{"formula": "Sr2Fe3O3S2", "sg": "Pbam", "xc": "r²SCAN", "density [g/cc]": 5.08, "decomposition energy (negative if stable) [meV atom⁻¹]": 75, "cohesive energy [eV atom⁻¹]": 4.97}
{"formula": "LiPrO2", "sg": "P4/mmm", "xc": "r²SCAN", "density [g/cc]": 5.96, "decomposition energy (negative if stable) [meV atom⁻¹]": 146}
{"formula": "F6Pb2Zn", "sg": "Cmce", "xc": "HSE", "formation energy per atom [eV atom⁻¹]": -2.41}
{"formula": "BiSnO2Br", "sg": "P4/mmm", "xc": "r2SCAN+rVV10", "density [g/cc]": 7.48, "decomposition energy (negative if stable) [meV atom⁻¹]": 98, "cohesive energy [eV atom⁻¹]": 3.93}
{"formula": "IrSbP", "sg": "P21/c", "xc": "r²SCAN", "net magnetic moment μ [μ_B/atom]": 0.00}
{"formula": "Hg3I4Te", "sg": "R3c", "xc": "HSE", "calculated Eg^dir [eV]": 2.29}
{"formula": "Cl4CsMo", "sg": "Cmcm", "xc": "r2SCAN+U", "formation energy per atom [eV atom⁻¹]": -1.58}
{"formula": "As2CaCu2Na2", "sg": "Pm", "xc": "r²SCAN", "net magnetic moment μ [μ_B/atom]": 0.00}